DFT results

Within HSE, regular homopolar Si-Si bond near the SiO₂/Si(001) interface (0.2 Å into the amorphous SiO2 from interface 2, total charge 0, reaction: Si-Si + HF → Si-F + H-Si) (remark: one path at one site in one model; not checked against measurements) is found to have an energy change from the isolated neutral site and gaseous HF to the initial state of 1.20 eV and a final-state energy on the reaction path, measured from the unreacted neutral site and isolated HF of 0.05 eV.

the second transition state in the aqueous oxidation of the Si-Si bond of SiH2(OH)-SiH2PH2 (a cluster model of phosphorus-doped silicon) by H2O2 (3 further explicit waters, etchant at 1 mol/L, multistep oxidation; at this point: 2 H transfers) was studied in B3LYP-D4/C-PCM, where its internuclear distance of the scissile Si–Si bond to the leaving group equals 2.372 Å and its magnitude of the imaginary vibrational frequency equals 456 cm⁻¹.

an antiparallel bilayer of ZrSe2 on GaSe in AbbA CbA stacking (sites lettered from the bottom, anions in capitals, strained to a common lattice) was studied in r2SCAN+rVV10 (remark: not checked against measurements), where its sliding energy relative to the AbbA BaC registry equals -15.55 meV per unit cell, its distance from the top atomic plane of the lower layer to the bottom atomic plane of the upper layer equals 3.146 Å, its electrostatic potential offset between vacuum plateaus (top minus bottom) equals -82.7 mV, its frequency of the shearing vibration between rigid layers equals 15.7 cm⁻¹, its interlayer breathing mode frequency in the rigid-layer approximation equals 28.0 cm⁻¹ and its net number of electrons transferred per unit area from the lower layer to the upper layer equals 1.77 ×10¹² cm⁻².

A substitutional C impurity at the O site adjacent to a substitutional C impurity at the Si site in α-quartz SiO₂ (charge +1, spin 1/2, about C1 symmetry, nucleus: Si with 3 O at 1.60 to 1.62 Å and 1 C at 1.93 Å, 1.93 Å from the atom with the most spin) was studied in DD-PBE0 on HSE06 geometries (remark: the isotropic part lacks core polarization), where its Fermi-contact hyperfine coupling a for silicon-29 equals 49.2 MHz and its ²⁹Si anisotropic hyperfine parameter b (with A∥ = a + 2b) equals 2.02 MHz.

CH3CH2CH adsorbed on Si-terminated ZrSi2(021) (axes c < a < b) was studied in rev-vdW-DF2, where its nearest surface Si distance from adsorbate C equals 1.83 Å, its nearest surface Zr distance from adsorbate C equals 2.40 Å, its d_max(C-H) within the adsorbate equals 1.11 Å and its longest C-C bond length in the adsorbate equals 1.53 Å.

interstitial O₂ in a-InGaZnO with In:Ga:Zn = 2:1:2 (at a site beside a void where it rests at charge 0 as a triplet O2 molecule, with O bonded to Zn at 2.35 Å, and O bonded to In at 2.56 Å) was studied in DD-PBE0 (remark: a learned potential made the glass; not checked against measurements, and a related check on crystals missed; one site in one model), where its (0/-2) defect level below the bottom of the conduction band equals 0.87 eV, its (0/-1) defect level below the bottom of the conduction band equals 0.95 eV and its (-1/-2) defect level below the bottom of the conduction band equals 0.78 eV.

Within transition-state theory on rev-vdW-DF2//r2SCAN+rVV10, the reaction [C2H2N3]* + Ru(tmm)(CO)3 → [C2H2N3]Ru(tmm)(CO)2* + CO (Ru(tmm)(CO)3 = tricarbonyl(trimethylenemethane)ruthenium) at a full inhibitor layer of 1,2,4-triazole (bound by triazole + NH2* → C2H2N3* + NH3; 3.4 per nm²), less one molecule per cell, on amorphous Si₃N₄ with 4.3 NH₂ and 4.3 NH per 100 Å² of surface (10 Pa gas pressure, 1.16 nm² cell) (remark: not checked against measurements; from a constrained structure, not a true saddle; its edge-sharing tetrahedra may be unusually reactive; one patch of a glass that a learned potential made; the slab has a lower form; with estimated vibrations) is found to have an Arrhenius E_a of the reaction from the adsorbed state at 250 °C of 1.04 eV, a log10 of the rate constant from the adsorbed state in s⁻¹ at 250 °C of 3.4, a log10(k_−1/s⁻¹) for the reverse step at 250 °C of 11.6 and a log10 of the reactive uptake coefficient at 250 °C of -8.5.

Within ωB97M-V//ωB97X-D3(BJ), gaseous GeF4(PMe3) (name: tetrafluoro(trimethylphosphine)germanium) is found to have a germanium 4s content of the orbital containing the added electron in the fragmented negative ion of 38 %, a fluorine 2p content of the orbital containing the added electron in the fragmented negative ion of 35 %, a germanium 4p content of the orbital containing the added electron in the fragmented negative ion of 21 %, an excess-electron orbital weight outside the occupied shells of the isolated atoms (dissociated anion) of 5 % and a r_rms of the excess-electron orbital (fragmented anion) of 1.7 Å.

Within r²SCAN, an O atom (bonded to 1 In, 2 Ga and 1 Zn; 3.44 Å from the defect) at interstitial H (charge +1; as a hydroxyl; nearest metals Zn at 2.4 Å, In at 2.4 Å, Zn at 2.6 Å, Ga at 2.7 Å and Zn at 2.9 Å) in amorphous In-Ga-Zn-O (In:Ga:Zn = 2:2:1) (remark: such values missed their lab check; a learned potential made the glass) is found to have an oxygen-17 quadrupolar coupling C_Q of -2.47 MHz and an asymmetry parameter η of the electric field gradient tensor of 0.38.

C_O in the TaC(001)/m-HfO₂(001)/TaC(001) stack (interface 1, 1.3 Å from the electrode's outermost plane, site bonded to 2 Hf and 1 Ta, 7.5×10¹³ /cm²) was studied in GGA-PBEsol (remark: one site in one model; the defect moves or rebonds away from this site), where its Bader electrons gained by the electrode from the defect equals -0.09 and its charge state of the C atom by Bader charge partitioning equals -1.09 e.

the aqueous cleavage of the Si-Si bond of Si(OSiH3)2(SiH3)-SiH3 (a cluster model of silicon under its native oxide) by HF (associative attack at 1 molar etchant, with 3 more water molecules included explicitly) was studied in ωB97M-V/SMD//B3LYP-D4 (remark: this method missed its lab check), where its in vacuo electronic energy contribution to the free energy of activation at 25 °C equals 90.1 kJ mol⁻¹, its continuum solvation term of the activation Gibbs energy ΔG‡ at 25 °C equals -78.0 kJ mol⁻¹, its ΔZPE term of the free-energy barrier ΔG‡ at 25 °C equals 6.7 kJ mol⁻¹, its thermal enthalpy contribution to the Gibbs free energy of activation at 25 °C equals -1.7 kJ mol⁻¹ and its entropy correction (-TΔS) to the Gibbs activation energy at 25 °C equals 58.9 kJ mol⁻¹.

Within HSE06 ΔSCF, an O atom (bonded to 2 Si at 1.61 to 1.62 Å with an angle of 125°; 2.3 Å into the amorphous SiO2 from the SiO2/HfO2 interface nearest the channel's upper face) in a stack of La-doped HfO₂/SiO₂ gate stack on Si(001) (remark: atoms' shifts narrowly missed their lab check; one small model of the interface) is found to have a ΔE_B(O 1s) relative to the average inside the amorphous SiO₂ on the upper channel face of -0.11 eV.

The initial uptake of tricarbonyl(trimethylenemethane)ruthenium after the inhibitor butylphosphonic acid (100 Pa; a layer with a one-molecule gap in each cell wherever it stays) on Cu₂O(100) (native Cu oxide model, 5.6 bridging OH/nm²) vs. a-SiO₂ (4.1 OH/nm²) (under 10 Pa of precursor) was studied in transition-state theory on rev-vdW-DF2//r2SCAN+rVV10 (no better than guessing on published processes) (remark: this method missed its lab check on sticking probabilities; first steps on ideal surfaces, not a film's selectivity; one patch of a glass that a learned potential made; the reference surface relaxed to a lower form; the slab has a lower form; this approach missed its lab check on selectivity; uptake on SiO2 may be too high; uptake on oxidised Cu is rough), where its log10 of the uptake rate on oxidised Cu over that on SiO₂ at 150 °C equals -29.8, its log10 of the uptake rate on oxidised Cu over that on SiO₂ at 250 °C equals -24.0 and its log10 of the uptake rate on oxidised Cu over that on SiO₂ at 350 °C equals -20.1.

Within HISS, a Si DB backed by three C atoms near the 4H-SiC(0001)/Al₂O₃ interface (0.8 Å into the 4H-SiC from interface 1, the Si face, (0001), of 4H-SiC against Al2O3, total charge +1, reaction: Si-H → bare Si + H in a nearby bond) (remark: one path at one site in one model; the end is hardly a minimum; no saddle lies above both ends; the same calculation in HSE06 missed its lab check) is found to have an activation energy for the reverse reaction, E_a,r of 0.00 eV.

the elementary step *HCO → *CO + *H on tetragonal-phase MoSi₂(110) with mixed Mo/Si termination was studied in harmonic transition-state theory on r2SCAN+rVV10//rev-vdW-DF2 (remark: the same calculation in rev-vdW-DF2 missed its lab check on barriers), where its log10 k_fwd (s⁻¹) at 200 °C equals 2.0, its log10 k_fwd (s⁻¹) at 300 °C equals 4.1, its log10 k_fwd (s⁻¹) at 400 °C equals 5.6 and its log₁₀(k_−1/s⁻¹), reverse step, per site with θ = 1 for each reacting adsorbate, T = 300 °C equals 0.7.

A surface N atom (bonded to 2 H, and to C of the adsorbate; accepting an H bond from O; 0.3 Å below the adsorbate-free surface's top heavy atom) beside reacted MeCHO (turned into C2H6NO (with NH2 from the slab, on Si)) on amorphous Si2N2O with 1.7 NH2, 3.4 OH and 3.4 NH per nm² (coverage 0.85 per nm²) was studied in r2SCAN+rVV10 (remark: one small patch, and a learned potential made the glass; the surface is metastable, as it has a lower form; other products may be lower), where its shortest N–H bond length equals 1.01 Å, its longest N-H bond distance equals 1.02 Å, its N–C bond length to the adsorbate equals 1.45 Å and its H···acceptor distance of the hydrogen bond accepted from O equals 1.74 Å.